{"formula": "Mg2AgF5", "sg": "Cmcm, #63", "case": "neutral interstitial oxygen atom, 48-site supercell", "xc": "HSEsol", "remark": "doubtful", "computed largest energy gap near the Fermi level [eV]": 2.215}
{"formula": "Zr3TiNb2Sn2Pb", "sg": "Amm2, #38", "xc": "DFT (r2SCAN)", "formation enthalpy [eV per atom]": -0.28}
{"formula": "LaPtPdIn", "sg": "R3m, #160", "case": "(11-20) surface plane, 9.2-Å-thick slab", "xc": "DFT (r2SCAN)", "⟨d_NN⟩ [Å]": 2.786, "slab thickness between the outermost nuclei [Å]": 7.183, "smallest interatomic separation [Å]": 2.679}
{"formula": "RbLi2F3", "sg": "I4/mmm", "case": "(100) surface, 9.6 Å film", "xc": "WC", "remark": "doubtful: it includes the strain energy of another functional's geometry", "specific surface energy [J/m²]": 0.40}
{"formula": "Sc4PtNi2Au", "sg": "R-3m, #166", "case": "(10-10) surface plane, 6.6-Å-thick slab", "xc": "r2SCAN+rVV10", "work function Φ [eV]": 3.48}
{"formula": "Ti3W3Al2C4", "sg": "P3m1, #156", "case": "neutral tungsten-site vacancy (site 2 of 3), 48-site supercell", "xc": "r2SCAN+SOC", "electronic DOS in a window of about ±0.4 eV centered on the Fermi energy [states/eV per atom]": 0.398}
{"formula": "Ga2BAs3", "sg": "I-4m2, #119", "case": "(100) surface plane, 9.4-Å-thick slab", "xc": "DFT-PBEsol", "specific surface energy [J/m²]": 0.73}
{"formula": "Ti2V2Mn", "sg": "I4/mmm, #139", "case": "(101) surface plane, 11.8-Å-thick slab", "xc": "DFT (r2SCAN)", "electronic DOS in a window of about ±0.2 eV centered on the Fermi energy [states/eV per atom]": 1.153}
{"formula": "ordered Zr0.5Ti0.5Fe", "sg": "P4/mmm, #123", "xc": "HSE12s", "electronic DOS in a window of about ±0.2 eV centered on the Fermi energy [states/eV per atom]": 0.164, "mean magnitude of the group velocity on the Fermi surface [10⁵ m/s]": 5.618}
{"formula": "ordered Mg0.25Cd0.75S0.25Te0.75", "sg": "P3m1, #156", "case": "(11-20) surface plane, 8.9-Å-thick slab", "xc": "DFT (r2SCAN)", "specific surface energy [J/m²]": 0.22}
{"formula": "PtPd9Ag2", "sg": "P4/mmm", "case": "Mg substituting for Ag, 1 in 4", "xc": "hybrid DFT (HSE06)", "electronic DOS in a window of about ±0.4 eV centered on the Fermi energy [states/eV per atom]": 0.887}
{"formula": "Rb2NaRuF6", "sg": "Fm-3m", "xc": "r2SCAN+D3(BJ)", "formation enthalpy [eV per atom]": -2.66}
{"formula": "Fe2PtNi", "sg": "I4/mmm", "case": "(100) surface, 5.5 Å film", "xc": "hybrid DFT (HSE06)", "magnetic moment [Bohr magnetons per atom]": 2.00}
{"formula": "B3N2P", "sg": "I-4m2", "case": "(100) surface, 6.9 Å film", "xc": "PBEsol+D3(BJ)", "work function Φ [eV]": 4.66}
{"formula": "ordered In0.625Ga0.375Te0.5Se0.5", "sg": "Cm, #8", "xc": "rVV10", "softest optical mode frequency at q = 0 (negative if unstable) [cm⁻¹]": 20.66}
{"formula": "YbHg", "sg": "Pm-3m", "case": "neutral Yb-on-Hg antisite, 32-atom cell", "xc": "optPBE-vdW", "remark": "doubtful", "electronic DOS in a window of about ±0.4 eV centered on the Fermi energy [states/eV per atom]": 0.553}
{"formula": "Li2HgSiSe4", "sg": "I-42m, #121", "case": "neutral selenium-site vacancy, vs. pure elements, 32 atoms/cell", "xc": "TM", "remark": "doubtful: it includes the strain energy of another functional's geometry", "formation enthalpy [eV]": 2.44}
{"formula": "Cs2PtF4Cl2", "sg": "I4/mmm", "case": "(100) surface, 3.5 Å film", "xc": "hybrid DFT (HSE06)", "computed electronic band gap [eV]": 3.95}
{"formula": "Hf3Te2", "sg": "I4/mmm, #139", "xc": "HSE06+D3(BJ)", "computed electronic band gap [eV]": 0.00}
{"formula": "RhPt5Pd4", "sg": "P4/mmm, #123", "xc": "r2SCAN+SOC", "electronic DOS in a window of about ±0.2 eV centered on the Fermi energy [states/eV per atom]": 1.554}
{"formula": "Na4UO5", "sg": "I4/m", "case": "neutral Na interstitial, 40-atom cell", "xc": "MS-PBEl", "total spin magnetic moment of the cell [μ_B]": 0.999, "maximum site-projected spin moment [μ_B]": 0.275}
{"formula": "1T-NbS2", "case": "substitutional tantalum impurity at the niobium site, sublattice concentration 1/9", "xc": "rVV10", "electronic DOS in a window of about ±0.4 eV centered on the Fermi energy [states/eV per atom]": 0.529}
{"formula": "Na2LiScCl6", "sg": "R3, #146", "case": "substitutional strontium impurity at the sodium site (site 2 of 2), sublattice concentration 1/6", "xc": "TASK", "total spin magnetic moment of the cell [μ_B]": 1, "maximum site-projected spin moment [μ_B]": 0.460}
{"formula": "Ru2PtNi", "sg": "R3m", "case": "(11-20) surface, 6.7 Å film", "xc": "SOGGA", "electronic DOS in a window of about ±0.2 eV centered on the Fermi energy [states/eV per atom]": 1.455}